When CB electrons in beta-Hg<sub>3</sub>K<sub>2</sub>Ge<sub>2</sub>S<sub>8</sub> is calculated with r2SCAN with spin–orbit coupling, the Seebeck coefficient at 300 K and a carrier concentration of 1e+18 cm⁻³ is -387 μV/K, the Seebeck coefficient at 300 K and a carrier concentration of 1e+19 cm⁻³ is -198 μV/K and the Seebeck coefficient at 300 K and a carrier concentration of 1e+20 cm⁻³ is -62 μV/K.

We ran r2SCAN and r2SCAN+rVV10 on GaSeS [P1] (remark: signs depend on the cell's orientation) and found that its r<sub>22</sub>^el is -1.49 pm/V, its r<sub>13</sub>^el is 2.50 pm/V, its r<sub>43</sub>^el is -2.40 pm/V, its r<sub>11</sub>^el is -5.13 pm/V, its r<sub>23</sub>^el is 1.16 pm/V and its r<sub>62</sub>^el is -2.15 pm/V.

We ran HSE06 with spin–orbit coupling on hole-type charge carriers in rhombohedral NbKO<sub>3</sub> and found that its maximum power factor divided by relaxation time at 300 K is 39 ×10¹⁰ W/(m K² s), its maximum power factor divided by relaxation time at 600 K is 71 ×10¹⁰ W/(m K² s) and its maximum power factor divided by relaxation time at 900 K is 94 ×10¹⁰ W/(m K² s).

We ran r²SCAN on MgAgAs-type NiErSb and found that its static dielectric constant ε<sub>0</sub> is 19.6.

When CB electrons in cubic Hf<sub>3</sub>N<sub>4</sub> is calculated with HSE06 with spin–orbit coupling, the Seebeck coefficient at 900 K and a carrier concentration of 1e+18 cm⁻³ is -576 μV/K, the Seebeck coefficient at 900 K and a carrier concentration of 1e+19 cm⁻³ is -379 μV/K, the Seebeck coefficient at 900 K and a carrier concentration of 1e+20 cm⁻³ is -192 μV/K and the Seebeck coefficient at 900 K and a carrier concentration of 1e+21 cm⁻³ is -62 μV/K.

When CB electrons in Mg<sub>3</sub>N<sub>2</sub> [R-3c] is calculated with r2SCAN with spin–orbit coupling, the Seebeck coefficient at 900 K and a carrier concentration of 1e+18 cm⁻³ is -439 μV/K, the Seebeck coefficient at 900 K and a carrier concentration of 1e+19 cm⁻³ is -246 μV/K and the Seebeck coefficient at 900 K and a carrier concentration of 1e+20 cm⁻³ is -92 μV/K.

When Ca<sub>6</sub>CoC<sub>2</sub>N<sub>7</sub> [P2<sub>1</sub>2<sub>1</sub>2] is calculated with r²SCAN, the root-mean-square displacement of Ca along one axis at 298 K is 0.089 Å, the root-mean-square displacement of Co along one axis at 298 K is 0.082 Å, the root-mean-square displacement of C along one axis at 298 K is 0.093 Å and the root-mean-square displacement of N along one axis at 298 K is 0.102 Å.

We ran HSE06 with spin–orbit coupling on hole-type charge carriers in α-VNaO<sub>3</sub> (remark: The holes are so heavy that they may hop rather than move in bands, which the calculation assumes) and found that its Seebeck coefficient at 300 K and a carrier concentration of 1e+18 cm⁻³ is 758 μV/K, its Seebeck coefficient at 300 K and a carrier concentration of 1e+19 cm⁻³ is 559 μV/K, its Seebeck coefficient at 300 K and a carrier concentration of 1e+20 cm⁻³ is 362 μV/K and its Seebeck coefficient at 300 K and a carrier concentration of 1e+21 cm⁻³ is 172 μV/K.

We ran r2SCAN+U and HSE06 on double perovskite CrSr<sub>2</sub>SbO<sub>6</sub> [C2/m] and found that its ν of the strongest IR band is 632 cm⁻¹, its integrated intensity of the strongest infrared absorption band is 1375 km/mol, its total infrared absorption intensity is 8761 km/mol and its highest polar LO phonon frequency is 783 cm⁻¹.

When SnZn<sub>2</sub>SiAs<sub>4</sub> [I-4] is calculated with r²SCAN, the fixed-lattice el-ph contribution to dE_g/dT at 300 K is -0.26 meV/K, the zero-point vibrational correction to the bandgap without lattice expansion is -36 meV and the constant-volume vibrational band-gap renormalisation at 300 K is -93 meV.

When In<sub>7</sub>Pd<sub>3</sub> [Im-3m] is calculated with r²SCAN, the root-mean-square displacement of Pd along one axis at 298 K is 0.087 Å and the root-mean-square displacement of In along one axis at 298 K is 0.108 Å.

We ran r2SCAN with spin–orbit coupling on holes in CsBi2Br7 [P-1] (remark: The holes are so heavy that they may hop rather than move in bands, which the calculation assumes) and found that its maximum power factor divided by relaxation time at 300 K is 4.8 ×10¹⁰ W/(m K² s), its maximum power factor divided by relaxation time at 600 K is 5.3 ×10¹⁰ W/(m K² s) and its maximum power factor divided by relaxation time at 900 K is 5.2 ×10¹⁰ W/(m K² s).